DFT (PBEsol) run on NbNi9Al2 (space group P4/mmm), +1.5% uniaxial strain along [100], other dimensions held (remark: doubtful) finished: D(E) averaged from about 0.4 eV below to about 0.4 eV above E_F = 0.511 states/eV per atom